First-principles data

| Formula | Theory | Binding energy of the complex [kJ/mol] | Insertion barrier [kJ/mol] | Reaction energy [kJ/mol] |
|---|---|---|---|---|
| the insertion of P(NH2) into H3Ge-PH2 | MP2 (PySCF) | 90.48 | -36.18 | -214.18 |
| the insertion of SiH2 into H3Si-OH | OrbMol (a learned potential, on PBE0 structures) | 63.33 | -32.81 | -208.83 |